We ran vdW-DF3-opt1 on the InGeI<sub>3</sub> (110) surface in Cmcm, no. 63 (4.1-Å-thick slab) (remark: doubtful: the cell's symmetry or starting geometry may have kept it from a lower structure) and found that its electron affinity χ is 4.9 eV.
We ran r2SCAN meta-GGA on the Pb<sub>2</sub>HgS<sub>3</sub> (001) surface in C2/m, no. 12 (12.0-Å-thick slab) and found that its electron affinity χ is 3.6 eV.
We ran r2SCAN meta-GGA on the Al<sub>2</sub>Ge<sub>2</sub>O<sub>7</sub> (010) surface in P2<sub>1</sub>/c, no. 14 (9.6-Å-thick slab) and found that its electron affinity χ is 4.5 eV.
When the SnGe<sub>3</sub>Se<sub>3</sub>Te (010) surface in Cm, no. 8 (8.1-Å-thick slab) is calculated with r2SCAN meta-GGA, the electron affinity χ is 4.0 eV.